First-principles data

When LaNiSn₂Ge in I4mm is calculated with MACE-MPA-0 (machine-learned potential), the formation energy from the elements is -0.55 eV/atom.
We ran DFT-r2SCAN on La4Pt4SbP3 in Imm2 (on the lattice of La4Pt4SbAs3) and found that its lowest q = 0 optical phonon frequency ν_opt (minus sign if imaginary) is 37.31 cm-1.
We ran DFT (LDA) on InAlN₂ in R3̄m ((112̄0)-plane biaxial strain: +0.8%) and found that its total energy per atom referenced to zero strain is 2.031 meV atom⁻¹ and its average in-plane stress (tensile positive) is 3.856 GPa.
We ran DFT-PBEsol on YOs₂Si₂ in I4/mmm and found that its elastic constant C33 is 274.8 GPa, its elastic constant C44 is 88.78 GPa, its ν_VRH is 0.291, its longitudinal sound velocity vl (polycrystalline) is 5.345 km s⁻¹, its transverse sound velocity vt of the polycrystalline aggregate is 2.902 km s⁻¹ and its Debye temperature from elastic wave velocities is 379.1 K.
When Al₃BN₂P₂ in P4̄m2 is calculated with DFT-HSE06, the formation energy from the elements is -0.81 eV/atom.
When Ba₂GaNbO₆ in Fm3̄m ((111) biaxial strain, ε∥ = +3%, ε⊥ = 0) is calculated with DFT-r2SCAN (remark: without LO-TO splitting), the highest optical phonon frequency at Γ is 704 cm-1.
We ran rSCAN on CoNiAl₂ in P4/mmm (with the lattice vectors of CoNiZn₂) and found that its net magnetic moment μ is 0.25 μB/atom.
We ran DFT-r2SCAN on In₂B₃P₄As in R3m (remark: without LO-TO splitting) and found that its highest optical phonon frequency at Γ is 748 cm-1.
We ran DFT-r2SCAN on ZrAlC₂ in P4/mmm and found that its elastic constant C13 is 121.6 GPa, its elastic constant C33 is 316.4 GPa, its elastic constant C44 is 98.26 GPa, its ν_VRH is 0.267, its longitudinal sound velocity vl (polycrystalline) is 8.231 km s⁻¹ and its transverse sound velocity vt of the polycrystalline aggregate is 4.638 km s⁻¹.
We ran DFT-PBEsol on MoNiSi in Imma and found that its formation energy from the elements is -0.55 eV/atom.
When Cs₃La₂ScS₆ in Cm is calculated with WC, the mixing enthalpy with respect to R3m CsScS₂ and R3m CsLaS₂ is 21.53 meV atom⁻¹.
We ran DFT-PBEsol on In₆P₅Sb in P3m1 and found that its bulk modulus is 61 GPa.
When SrCa₂Zn₂ in Cmmm is calculated with DFT-PBEsol, the D(E) averaged from about 0.2 eV below to about 0.2 eV above EF is 0.911 states/eV per atom.
When RbAgPo in P4/nmm is calculated with rSCAN, the volume is 35.6 Å^3/atom.
We ran r2SCAN+D3(BJ)-ATM on stannite Cu2CdSiTe4 in I-42m (+2% biaxial strain in the (110) plane) and found that its total energy per atom referenced to zero strain is 6.864 meV atom⁻¹ and its average in-plane stress (tensile positive) is 1.960 GPa.
We ran BEEF-vdW on Cd₄Al in Immm (remark: doubtful) and found that its D(E) averaged from about 0.2 eV below to about 0.2 eV above EF is 0.355 states/eV per atom.
When BaMg4La in F-43m is calculated with DFT-r2SCAN, the formation energy from the elements is -0.09 eV/atom.
When Li₄Be₄AsP₃ in Imm2 is calculated with DFT-r2SCAN, the conduction-band effective mass is 0.33 m₀.
When RbAg₂H₂F in I4/mmm is calculated with DD-RSH-CAM, the theoretical bandgap energy is 2.71 eV.
We ran DFT-r2SCAN on Pt₅Zn in P4/mmm and found that its basal-plane resistivity due to electron-phonon scattering at 300 K is 14.44 μΩ-cm, its phonon-induced electrical resistivity in the c direction at 300 K is 29.14 μΩ-cm, its λep is 0.679 and its electron mean free path λ (300 K) is 5.280 nm.
We ran DFT-r2SCAN on KInS in P2₁/m and found that its cell parameter a is 6.108 Å, its length of lattice vector b is 4.426 Å, its lattice parameter c is 7.398 Å, its calculated density is 3.380 g/cm³, its nearest-neighbor distance averaged over all atoms is 2.825 Å and its lattice parameter β (conventional cell) is 114.0 °.
When TaMo₂ in Cmcm is calculated with DFT-HSE06, the D(E) averaged from about 0.2 eV below to about 0.2 eV above EF is 0.436 states/eV per atom.
We ran DFT-HSE06 on NbPt₃S₈ in P3̄m1 and found that its D(E) averaged from about 0.4 eV below to about 0.4 eV above EF is 0.271 states/eV per atom.
We ran SevenNet-0 (machine-learned potential) on In₄NPAs₂ in R3m ([11̄00] axis strained uniaxially by +1%) and found that its total energy per atom referenced to zero strain is 0.422 meV atom⁻¹ and its uniaxial stress σ (positive in tension) is 0.537 GPa.